Computed values

compound, case, functional, maximum restoring force on the Co atom [eV/Å], vertical rise Δz of Co at maximum force [Å], off-normal flight angle at the point of Co escape [deg], E∥ of Co as it clears the surface [eV], substrate kinetic energy as the cobalt atom escapes from the surface [eV], greatest atomic displacement in the substrate at the instant the recoiling Co escapes [Å]
adsorbate-free Co(0001), "recoil ejection of Co from the surface, kick 25° from the outward normal at a random open azimuth to the Co atom, which has 9 Co-Co bonds to the surface and is outermost, 0.63 nm² cell at 0 K, one trajectory after a recoil of 7.9 eV", r²SCAN molecular dynamics, 2.07, 2.33, 63, 1.15, 0.25, 0.29